DFT results

According to the filling of voids (a learned potential's choice of filling), FeScNbO6 (P1) (element: Li) has a lithium atoms accommodated per host formula unit of 1.
According to the filling of voids (a learned potential's choice of filling), the chromium oxide CrO2 (C2/m) (element: Li) has a lithium atoms accommodated per host formula unit of 0.2.
At the the filling of voids (a learned potential's choice of filling) level, GdCu2O4 (C2/c) (element: Li) shows a lithium atoms accommodated per host formula unit of 2.
According to the filling of voids (a learned potential's choice of filling), the scandium vanadium fluoride ScVF6 (Fm-3m) has a lithium atoms accommodated per host formula unit of 1.
At the the filling of voids (a learned potential's choice of filling) level, the gadolinium chromium oxide Gd2CrO6 (I-42m) shows a lithium atoms accommodated per host formula unit of 1.
At the r²SCAN+U+rVV10 level, alpha-VO5S shows a lithium atoms accommodated per host formula unit of 1.
According to the filling of voids (a learned potential's choice of filling), CuAsF7 (Imma) has a lithium atoms accommodated per host formula unit of 0.5.
According to the filling of voids (a learned potential's choice of filling), the yttrium copper oxide YCu2O4 (C2/c) (element: Li) has a lithium atoms accommodated per host formula unit of 2.
According to the filling of voids (a learned potential's choice of filling), cubic FeF3 (Pm-3m) has a lithium atoms accommodated per host formula unit of 1.
At the the filling of voids (a learned potential's choice of filling) level, the strontium niobium oxide SrNb2O6 (Pmm2) (element: Li) shows a lithium atoms accommodated per host formula unit of 1.
At the the filling of voids (a learned potential's choice of filling) level, the copper magnesium oxide Cu2MgO4 (P-1) (element: Li) shows a lithium atoms accommodated per host formula unit of 1.